DFT results

With ωB97M-V//ωB97X-D3(BJ), we obtain for the gas-phase dissociative ionization e⁻ + TiOCl → TiCl⁺ + O + 2 e⁻ (remark: not checked against measurements; unsure, as CCSD(T) disagrees) a thermochemical threshold Eth(0 K) of 13.79 eV. With CCSD(T)//ωB97X-D3(BJ), we obtain for the dissociation of AlFCl2 into AlCl2 and F in the gas phase (remark: not checked against measurements) a BDE at 0 K of 6.66 eV. Calculations on gaseous Ta(NEtMe)3 (name: tris(ethylmethylamido)tantalum) with PBE0-D3(BJ)//ωB97X-D3(BJ) (remark: not checked against measurements; the ion is at best metastable) yield an AEA of 0.00 eV and a vertical detachment energy (VDE) of the anion of 0.16 eV. With r2SCAN+rVV10, we obtain for rutile-structured TiO2 ((100) film at +3% biaxial strain, space group Pnn2, the ideal rutile cell's axes) (remark: this method missed its lab check; the cell is polar, so this may be a frozen ferroelectric's response; r2SCAN+rVV10 missed a lab check of how strain shifts anatase's soft mode; undoped rutile TiO2 comes out much too soft) an a-axis soft-mode frequency of 147 cm^-1, a soft phonon frequency for polarization along b of 116 cm^-1, an ω_soft (E ∥ c) of 177 cm^-1, a fractional soft-mode contribution to ε_ion along a of 0.97, a relative weight of the soft mode in the phonon part of the permittivity (E ∥ b) of 0.98 and a soft-mode share of the c-axis lattice permittivity of 0.91. Calculations on V,N-codoped polar orthorhombic Hf0.5Zr0.5O2 (Pca2₁) with V on 6.25% of cation sites and N on 3.12% of anion sites (stress-free, one quasi-random Hf15Zr15V2O62N2 cell, uniform polarization reversal with oxygen crossing the cation planes, through Pbcm) with r2SCAN+rVV10 yield an average relative displacement of anions and cations on polarization reversal of 0.730 angstrom and an effective charge of an anion over its travel of -2.05 e. With TASK, we obtain for missing O atom near the interface of amorphous HfO2 with amorphous InGa3Zn2O8 (5.5 Å into the amorphous HfO2 from interface 2, at a site bonded to 4 Hf) (remark: one site in one model; a nearby site is lower; a lower state of another sort isn't counted; a lower structure may be missing; the same calculation in HSE06 missed its lab check) an ε(+2/+1) − E_VBM, a-InGa3Zn2O8 of 2.55 eV. With r2SCAN, we obtain for a Zn atom (bonded to 4 O; 2.45 Å from the defect) at an O vacancy holding two H (charge +2; as one H on metal and a hydroxyl; the missing O was bonded to 2 Ga and 1 Zn; nearest metals Ga at 1.8 Å, Zn at 2.0 Å, Ga at 2.7 Å, Zn at 3.1 Å and Zn at 3.6 Å) in low-density a-InGaZnO4 model with ρ = 5.24 g·cm⁻³ (remark: not checked against measurements; a learned potential made the glass; without the cell's charged background, about 0.2 eV higher per unit of positive charge; with the core hole its sign may differ) an initial-state chemical shift of the Zn 1s binding energy from its mean in the defect-free film of -0.19 eV and a defect-induced initial-state shift in the Zn 1s binding energy of the same atom of 0.67 eV. Calculations on yttrium- and gallium-doped Pca2_1 ZrO2 with the two dopants on 6.25% and 6.25% of the cation sites respectively and 3.12% of the O sites vacant for charge compensation (stress-free, one quasi-random Zr28Y2Ga2O62 cell, lowest unconstrained path found for polarization reversal in 32 formula units) with HSE06 on r2SCAN+rVV10 geometries (remark: not checked against measurements) yield a switching barrier Eb of 66.4 meV per formula unit. With detailed balance with unit sticking on r2SCAN+rVV10//rev-vdW-DF2, we obtain for CH3NCH2* on W(110) (remark: the same calculation in rev-vdW-DF2 missed its lab check on binding energies) a desorption rate constant at 200 °C, log10(k/s⁻¹) of -15.8, a desorption rate constant at 300 °C, log10(k/s⁻¹) of -9.9 and a desorption rate constant at 400 °C, log10(k/s⁻¹) of -5.9. Calculations on Si on C's site next to interstitial C in C (Fd-3m) (charge -2, Cs symmetry, local vibrational mode: the highest of 2, mainly a stretch of C-C) with PBEsol at r2SCAN's lattice yield a harmonic vibrational frequency of 1834 cm^-1. With HSE06, we obtain for an N dangling bond (backed by three Ga) with Se in place of the N near the interface of Al2O3 on GaN(0001) (1.3 Å into the GaN from interface 2, the N face, (000-1), of GaN against Al2O3) (remark: one site in one model) a spin-only total magnetic moment of the supercell, charge state 0 of 0.00 Bohr magnetons, a length of the shortest bond formed by the Se atom, with Ga, charge state 0 of 2.351 angstrom and an intrinsic atomic orbital (IAO) partial charge of Se in charge state 0 of -0.05 e. With rev-vdW-DF2, we obtain for SiH4 adspecies on the Si termination of NiSi2(111) a d(Si–H) in the adsorbate of 1.49 angstrom. With PBEsol, we obtain for the perovskite phase of BaSnO3 ((111) film at -2% biaxial strain, space group C2/c, pseudocubic axes a ≤ b ≤ c, single domain at 0 K and fixed strain) (remark: not checked against measurements; its symmetry isn't settled) an effective dielectric constant perpendicular to the film plane over a ±1 MV/cm field range of 20.3, a change in out-of-plane polarization from 0 to 1 MV/cm of 1.71 μC/cm² and a stored energy density at an out-of-plane field of 1 MV/cm of 0.85 J/cm³. Calculations on the gas-phase DEA channel RhCl(OH) + e⁻ → RhCl + OH⁻ with ωB97M-V//ωB97X-D3(BJ) (remark: not checked against measurements) yield a thermochemical threshold Eth(0 K) of 1.21 eV. With transition-state theory on ωB97M-V//r2SCAN+rVV10, we obtain for butanethiol adsorbed on β-Si3N4(0001) with 6.0 Si-H and 6.0 NH per nm² (1.50 nm² cell, gas at 10 Pa) (remark: not checked against measurements) a log10 of the equilibrium fractional coverage by the intact molecule at 250 °C, ignoring reactions of -7.3. With PBEsol, we obtain for wurtzite AlN containing 8.33 at.% boron relative to total cations ((0001) film at 0% biaxial strain, one quasi-random Al44B4N48 cell, single domain) (remark: the same calculation in r2SCAN+rVV10 missed its lab check) an effective piezoelectric coefficient d33,f of a clamped film along the film normal of 4.12 pm/V.